According to PET-OMat-S (machine-learned potential), NiAg [P4/mmm] has a mixing enthalpy (reference states: Ni and Ag, both in space group Fm-3m) of 281.4 meV/atom. At the LDA level, the (11-20) WMo2C3 surface [P-6m2] (t_film = 7.2 Å) shows a specific surface energy of 4.07 J m⁻². According to PW91, the (11-20) K4ZnP2 surface [R-3m] (t_film = 14.2 Å) (remark: doubtful: it includes the strain energy of another functional's geometry) has a specific surface energy of 0.30 J m⁻². At the vdW-DF-cx level, ordered Sn0.5Ge0.5O2 [I41md] (remark: doubtful: it includes the strain energy of another functional's geometry) shows an E_mix (ref. SnO2 and GeO2, both P42/mnm) of 38.79 meV/atom. At the PET-OMat-S+D3(BJ) (machine-learned potential) level, a sheet of ordered Hf0.5Zr0.5S2 [C2/m] (3 ML) shows a cleavage energy of 0.44 J m⁻². According to PET-OMat-S (machine-learned potential), the (1 0 1) TlSe-type thallium indium ditelluride surface (t_film = 10.7 Å) has a specific surface energy of 0.27 J m⁻². According to GGA-PBEsol, the (0 0 1) Mg2ZnO3 surface [Immm] (t_film = 4.5 Å) has an E_vac − E_VBM of 3.89 eV. At the vdW-DF2 level, Sn replacing Al in Al3V3N8 [R3] (on 1 of 6 sublattice sites) (remark: doubtful: the moment doesn't fit the electron count, so bands are partly filled on this k-mesh) shows a net spin magnetic moment per cell of 0.853 Bohr magnetons and a maximum local spin moment of 0.210 Bohr magnetons.